Calculated properties

Task: estimate the GGA-PBEsol result for monoclinic K₂Na₂Ag₂SbBi in Pm.
Answer: volume 30.3 Å³ per atom

Q: What does r2SCAN meta-GGA give for a neutral Nb vacancy (VNb) (site 2 of 2) in tetragonal TaNb₂MoCo₁₂ in I4mm (32-atom supercell) (remark: doubtful: the cells may be in different spin or electronic states, so their differences needn't come from the stated change)?
A: The D(E) averaged from about 0.4 eV below to about 0.4 eV above EF is 0.672 states/eV per atom.